Computed values

Calculations on the (001) surface of PtCuAl4 in C2/m (21.1 Å film) with PBEsol yield a theoretical band gap of 0.00 eV.